BaSiP2 (space group I-42d, no. 122)
functional: r2SCAN+rVV10
K0: 60 GPa

VMoB2 (space group Amm2)
functional: r2SCAN
K0: 307 GPa